DFT results

Crystal & Symmetry & Method & Result \\
\hline
Cs2K2Ni3F10 & I4/mmm & r2SCAN+rVV10 & mean surface energy of the equilibrium shape 0.36 J/m²; share of the equilibrium shape on its main form of face 62 %; flatness of the equilibrium shape 3.11; elongation of the equilibrium shape 1; sphericity of the equilibrium shape 0.72; formation energy of a 5 nm particle -2.644 eV per atom \\
orthorhombic IrPt$_{3}$Si$_{2}$ & Pmn2$_{1}$, #31 & r2SCAN meta-GGA & formation energy -0.79 eV/atom \\
orthorhombic Ba$_{2}$Cu$_{2}$Ga (110) surface & Immm, #71 & DFT (PBEsol) & surface energy 0.53 J/m2 \\
tetragonal ZrCoNiGaAl$_{4}$ (001) surface & I4mm, #107 & r2SCAN meta-GGA & surface energy 1.72 J/m2 \\